Ge2SiN4 [I-42d], neutral Si-on-Ge antisite, 28-atom cell, from the pure elements | r2SCAN meta-GGA | formation energy E_f: -2.5 eV
Al1 B4 Ga1 N6 [P3m1], Ge_Al defect, 1 in 4 | DFT (PBE) | total magnetic moment per cell: 1 Bohr magnetons | largest single-site spin moment (m_max): 0.289 Bohr magnetons
NiAg [Pm-3m], (110) surface, 8.5 Å film | DFT (PBE) (remark: doubtful: it includes the strain energy of another functional's geometry) | surface energy per unit area: 1.2 J m⁻²
delta-WN | DFT (PBE) (remark: doubtful: it includes the strain energy of another functional's geometry) | ΔH_f: -0.1 eV/atom; vs measured: formation enthalpy = -24.5 kJ/mol (δ, WC-type, 298 K)
sphalerite-type CdTe | DFT-LDA | lattice parameter a: 6.409 Å | crystallographic density D_x: 6.057 g/cm3 | mean NN distance: 2.775 Å | mean bond length at the Cd site for 4-fold coordination: 2.775 Å; vs measured: a = 6.48 Å (β, cubic), density = 5.86 g/cm³ (300 K)
CuPt-type InAlP2, Pb_In defect, 1 in 7 | DFT (PBE) | ΔE_sub: 1.6 eV
Be3 Mn1 [Pm-3m] | DFT (PBEsol) | average DOS within approximately ±0.2 eV of the Fermi level: 0.473 states/eV per atom | Fermi velocity averaged over the Fermi surface: 3.185 10⁵ m/s | spin polarisation in the vicinity of the Fermi level: 48.97 % | largest single-site spin moment (m_max): 0.977 Bohr magnetons
Al2 As1 Ga6 P5 Sb2 [Pm] | DFT (PBE) | atomic volume: 23 Å³/atom
O8 V3 W1 [Pmmm] | DFT (PBE) | average DOS within approximately ±0.4 eV of the Fermi level: 0.512 states/eV per atom | spin polarisation in the vicinity of the Fermi level: 72.20 % | largest single-site spin moment (m_max): 1.552 Bohr magnetons
Hf1 Si1 Te4 [Cmc21] | PET-MAD-S 1.6 (machine-learned potential) | atomic volume: 30 Å³/atom
Nb1 Se5 Ta1 [P2/m] | DFT (PBEsol) | atomic volume: 28 Å³/atom
delta-Ni2Al3 | DFT-LDA | atomic volume: 13 Å³/atom
Te1 Zn1 [Imm2], under -3% of biaxial strain in the (110) plane | DFT (PBE) | lattice parameter a: 4.239 Å | cell parameter along the b axis: 4.447 Å | unit-cell parameter c: 5.995 Å
Mg1 O6 Zn5 [Cm], H_i^{0} defect, 24-atom cell, from the pure elements | SevenNet-0 (machine-learned potential) | formation energy E_f: 1.4 eV
Ag1 Mg1 [R-3m], Zn_Mg defect, 12.5% Zn | DFT (PBE) | average DOS within approximately ±0.4 eV of the Fermi level: 0.294 states/eV per atom
Al1 Cr1 Mo1(110) [I4mm], 11.0 Å film | DFT (PBE) (remark: doubtful) | surface energy per unit area: 2.1 J m⁻²
Mg1 Pb1, (100) slab, about 11 Å thick (on the ordered crystal's own axes), with Zn for the outermost Mg | WC | average DOS within approximately ±0.2 eV of the Fermi level: 0.415 states/eV per atom
In8 S1 Se6 Te1 [Cm], V_Se^{0} defect (site 2 of 6), 32-atom cell, from the pure elements | DFT-LDA (remark: doubtful: it includes the strain energy of another functional's geometry) | formation energy E_f: 2.6 eV
monoclinic Cu2SnS3(010), 11.4 Å film | DFT (PBEsol) | electron affinity χ: 4.8 eV
La1 O6 Sc2 Y1 [I-42m] | DFT (PBEsol) | atomic volume: 13 Å³/atom
Al1 W2(001) [Fmmm], 19.6 Å film | DFT (PBE) (remark: doubtful: it includes the strain energy of another functional's geometry) | surface energy per unit area: 3.5 J m⁻²
Ge5 Si4 Sn1 [Cm], Al_Si defect (site 4 of 4), 1 in 12 | DFT (PBEsol) | ΔE_sub: 0.2 eV
Ge1 Se1 Sn2 Te2(11-20) [P3m1], 4.3 Å film | DFT (PBE) | mean NN distance: 2.791 Å | distance between the top and bottom atomic planes of the slab: 2.096 Å | closest atom–atom distance: 2.582 Å
CrNbO4 [I-4m2], (100) surface, 7.7 Å film | r2SCAN meta-GGA | surface energy per unit area: 0.9 J m⁻²